Within r²SCAN, neutral Va$_{C}$ (site 7 of 7) in TiNb$_{2}$Ta$_{4}$C$_{7}$ (space group No. 8) (42-atom supercell, elemental reference states) is found to have an E$_{f}$ of 0.64 eV.
Within PET-OMAD-S (machine-learned potential), neutral Ta$_{Sb}$ in Pd$_{9}$TaSb$_{2}$ (space group No. 123) (24-atom supercell, elemental reference states) is found to have an E$_{f}$ of 0.07 eV.
Within r²SCAN, Zn substituting for As in Ti4As3 (space group I-43d) (1 in 12) is found to have a cell parameter a of 7.663 Å, an average distance from the impurity site to the 8 nearest atoms of 2.696 Å and an atomic volume change ΔΩ/Ω$_{0}$ of -0.211 %.
CoRuMnSi (space group No. 216) was studied in MACE-MPA-0 (machine-learned potential), where its compression modulus equals 211 GPa.
Within r2SCAN+rVV10, Sn$_{4}$Ge$_{4}$Se$_{7}$S (space group No. 1) is found to have a harmonic average of the effective mass of holes over crystal directions of 0.390 m_0 and a formation energy referenced to the P21/c phases of SnGeS$_{2}$ and SnGeSe$_{2}$ of 2.036 meV/atom.
Within r²SCAN, neutral Va$_{Pt}$ in PtCo$_{2}$Te$_{4}$ (space group No. 227) (28-atom supercell, elemental reference states) is found to have an E$_{f}$ of 0.56 eV.
Within TASK, the (101) surface of Nb4Mo (space group I4/m) (8.8 Å film) is found to have a density of states within about 0.2 eV of the Fermi energy of 0.972 states/eV per atom.
Within HSE, Ti substituting for Mn in MnTe2 (space group P-3m1) (1 in 9) (remark: doubtful: the k-mesh, or the interpolation on it, may be too coarse) is found to have a total magnetization of the cell of 25.57 μB.
Within HSE, CrSi$_{2}$(001) (space group No. 70) (10.5 Å thick) (remark: doubtful) is found to have a magnetization M of 0.27 μ_B/atom.
A neutral O vacancy (site 6 of 7) in BaCrP2O7 (space group P-1) (44-atom cell) was studied in GGA-PBEsol, where its total magnetization of the cell equals 16 μB and its maximum spin magnetic moment on a single atom equals 3.233 μB.
Within HSE, Sn$_{2}$SrTe$_{3}$(010) (space group No. 71) (9.6 Å thick) is found to have a valence band maximum below the vacuum level of 4.40 eV.
An atomically thin sheet of AlGeTe$_{3}$ (space group No. 162) (1-layer slab) was studied in r²SCAN, where its EA equals 3.90 eV.